Calculated properties

According to r2SCAN+rVV10, Cu3Al(100) on Cs2P3(001) (remark: this method failed a lab check: work of separation) has a work of separation of 0.415 J/m².
At the r2SCAN+rVV10 level, P4/nmm BiOI(001) on P63/mmc WSe2(0001) shows a work of separation of 0.266 J/m², a shortest distance across of 3.83 Å and an interface dipole of -0.00846 eV.
At the r2SCAN+rVV10 level, CaTe(100) on WS2(0001) shows a work of separation of 0.295 J/m², a shortest distance across of 3.49 Å and an interface dipole of -0.0521 eV.
According to r2SCAN+rVV10, MoP2(010) on Al(100) has a work of separation of 1.64 J/m², a shortest distance across of 2.35 Å and a contact potential of 0.629 eV.
According to r2SCAN+rVV10, Cr2O3(0001) on rhombohedral Al2O3(0001) has a work of separation of 4.31 J/m², a shortest distance across of 1.96 Å and an interface dipole of -0.478 eV.
According to r2SCAN+rVV10, ZrH2(101) on As2Se3(010) (remark: this method failed a lab check: work of separation) has a work of separation of 1.06 J/m².
According to r2SCAN+rVV10, Mo3Si(100) on bcc W(100) has a work of separation of 5.51 J/m², a shortest distance across of 2.57 Å and a contact potential of -0.405 eV.
According to r2SCAN+rVV10, Fm-3m Pt(110) on I4/mcm W5Si3(110), fit 3 has a work of separation of 5.28 J/m², a shortest distance across of 2.27 Å and a contact potential of 0.484 eV.
At the r2SCAN+rVV10 level, Ru(0001) on CoPt(101) shows a work of separation of 4.96 J/m², a shortest distance across of 2.64 Å and a contact potential of 0.0677 eV.
At the r2SCAN+rVV10 level, K2PtCl6(100) on RbBr(100) shows a work of separation of 0.174 J/m², a shortest distance across of 3.41 Å and an interface dipole of 0.0878 eV.
According to r2SCAN+rVV10, CaCd2P2(0001) on TaON(100) has a work of separation of 0.601 J/m², a shortest distance across of 2.27 Å and an interface dipole of -0.884 eV.
At the r2SCAN+rVV10 level, 2L-GaSiTe3 (remark: this method failed a lab check: work of separation) shows a work of separation of 0.272 J/m².
At the r2SCAN+rVV10 level, Fm-3m NaBr(100) on Pm-3m Na3OCl(100) shows a work of separation of 0.366 J/m², a shortest distance across of 2.31 Å and an interface dipole of 0.752 eV.
According to r2SCAN+rVV10, Fm-3m Al(111) on P6422 TaSi2(0001) has a work of separation of 3.30 J/m², a shortest distance across of 2.72 Å and a contact potential of -0.207 eV.
At the r2SCAN+rVV10 level, AgAuF4(100) on KH(100) shows a work of separation of 0.984 J/m², a shortest distance across of 1.74 Å and an interface dipole of 2.88 eV.
According to r2SCAN+rVV10, tetragonal HfO2(100) on CdCN2(01-12) has a work of separation of 1.77 J/m², a shortest distance across of 2.27 Å and an interface dipole of 0.253 eV.
According to r2SCAN+rVV10, V3B2(100) on Pd2Si(10-10) has a work of separation of 4.36 J/m², a shortest distance across of 2.06 Å and a contact potential of -1.09 eV.
According to r2SCAN+rVV10, ZnTe(110) on Y2Ti2O7(110) has a work of separation of 0.386 J/m², a shortest distance across of 2.00 Å and an interface dipole of 1.40 eV.
According to r2SCAN+rVV10, NbAs(101) on Ta2C(0001) has a work of separation of 4.15 J/m², a shortest distance across of 2.45 Å and a contact potential of -0.520 eV.
According to r2SCAN+rVV10, P42/mnm MoO2(100) on Fm-3m CoSi2(110), fit 2 has a work of separation of 1.93 J/m², a shortest distance across of 1.68 Å and a contact potential of 1.31 eV.
At the r2SCAN+rVV10 level, YSb(100) on NdSb(100) shows a work of separation of 1.47 J/m², a shortest distance across of 3.13 Å and a contact potential of 0.123 eV.
According to r2SCAN+rVV10, Ag(110) on InGaAs2(100) [zincblende (110)] (remark: this method failed a lab check: work of separation) has a work of separation of 1.30 J/m².
At the r2SCAN+rVV10 level, TaC(100) on NbSe3(10-1) shows a work of separation of 0.754 J/m², a shortest distance across of 2.64 Å and a contact potential of -1.10 eV.
At the r2SCAN+rVV10 level, BaSiF6(11-20) on RbLuSe2(10-14) shows a work of separation of 0.321 J/m², a shortest distance across of 2.37 Å and an interface dipole of 0.156 eV.